Computed values

Crystal  Case  Functional  Remark  Energy referenced to the polar Pca21 film [meV per formula unit]
monoclinic (P21/c) HfO2 with Mg on 6.25% of the cation sites and compensating vacancies on 3.12% of the O sites  clamped to the polar phase's (111) plane at +2% biaxial strain, in its own lowest orientation, one quasi-random Hf30Mg2O62 cell  r²SCAN+rVV10  not checked against measurements  0.7
polar orthorhombic (Pca21) HfO2 with Gd on 6.25% of the cation sites and compensating vacancies on 1.56% of the O sites  clamped to the polar phase's (111) plane at -2% biaxial strain, in its own lowest orientation, one quasi-random Hf30Gd2O63 cell  DFT-LDA  not checked against measurements  -0.6
La/Ta co-doped tetragonal Hf0.5Zr0.5O2 (P42/nmc) with 6.25% La and 6.25% Ta on the cation sites  polar-phase (001) in-plane lattice, ε_∥ = -2%, this phase in its lowest-energy epitaxial orientation, single quasirandom Hf14Zr14La2Ta2O64 supercell  r²SCAN+rVV10  this method missed its lab check  12.4
substoichiometric polar Pca2_1 ZrO2 with uncompensated oxygen vacancies occupying 1.56% of the O sublattice  constrained to polar-phase (111) (ε_biaxial = 0%), own most stable orientation, Zr32O63 per cell  HSE06 on r²SCAN+rVV10 geometries  not checked against measurements  0.0
antipolar Pbca phase of HfO2 with Y substituted on 6.25% of the cation sites and 1.56% of the O sites vacant for charge compensation  polar-phase (001) in-plane lattice, ε_∥ = -1%, this phase in its lowest-energy epitaxial orientation, single quasirandom Hf30Y2O63 supercell  DFT (PBEsol)  not checked against measurements  -14.0
tetragonal (P42/nmc) phase of HfO2 doped with Al on 12.5% of cation sites, with 3.12% of the O sites vacant for charge compensation  polar-phase (001) in-plane lattice, ε_∥ = 0%, this phase in its lowest-energy epitaxial orientation, single quasirandom Hf28Al4O62 supercell  DFT (PBEsol)  the same calculation in r2SCAN+rVV10 missed its lab check; a more distorted form of the stress-free polar phase is lower; the tetragonal cell is distorted, and is tetragonal only on average  -40.1
antipolar Pbca phase of HfO2 with Sc substituted on 6.25% of the cation sites and 1.56% of the O sites vacant for charge compensation  polar-phase (001) in-plane lattice, ε_∥ = +1%, this phase in its lowest-energy epitaxial orientation, single quasirandom Hf30Sc2O63 supercell  DFT (PBEsol)  not checked against measurements  -17.0
tetragonal (P42/nmc) phase of Hf0.5Zr0.5O2 doped with Y on 12.5% of cation sites, with 3.12% of the O sites vacant for charge compensation  polar-phase (001) in-plane lattice, ε_∥ = -2%, this phase in its lowest-energy epitaxial orientation, single quasirandom Hf14Zr14Y4O62 supercell  r²SCAN+rVV10  this method missed its lab check  -25.5
antipolar Pbca phase of Hf0.5Zr0.5O2 with Sc substituted on 12.5% of the cation sites and 3.12% of the O sites vacant for charge compensation  polar-phase (001) in-plane lattice, ε_∥ = 0%, this phase in its lowest-energy epitaxial orientation, single quasirandom Hf14Zr14Sc4O62 supercell  r2SCAN meta-GGA  not checked against measurements  -3.5
antipolar orthorhombic (Pbca) Hf0.5Zr0.5O2 with Zn on 3.12% of the cation sites and compensating vacancies on 1.56% of the O sites  clamped to the polar phase's (111) plane at 0% biaxial strain, in its own lowest orientation, one quasi-random Zr16Hf15ZnO63 cell  DFT-LDA  not checked against measurements  -10.0
polar o-Hf0.5Zr0.5O2 with 12.5% of the cations replaced by Ce  polar-phase (001) in-plane lattice, ε_∥ = 0%, this phase in its lowest-energy epitaxial orientation, single quasirandom Hf14Zr14Ce4O64 supercell  DFT-LDA  not checked against measurements  0.0
polar orthorhombic (Pca21) HfO2 with Sc on 12.5% of the cation sites and compensating vacancies on 3.12% of the O sites  clamped to the polar phase's (111) plane at +2% biaxial strain, in its own lowest orientation, one quasi-random Hf28Sc4O62 cell  DFT (PBEsol)  not checked against measurements  0.0